Within MACE-MPA-0 (machine-learned potential), Ti3Ni3BSi2 (P-62m) (remark: doubtful: the cell and its end members may not have kept one structure) is found to have an enthalpy of mixing ΔH_mix from the P-62m end members Ti6BSi2 and Ni6BSi2 of 111.1 meV/atom.